At the PBEsol level, the (001) facet of LiAg$_{2}$ (space group P2/m) (film 6.9 angstroms in thickness) shows a work function of 4.06 eV.
According to r2SCAN+D3(BJ), the (001) facet of Au$_{2}$AgSn (space group Cmcm) (film 7.4 angstroms in thickness) has a work function of 4.62 eV.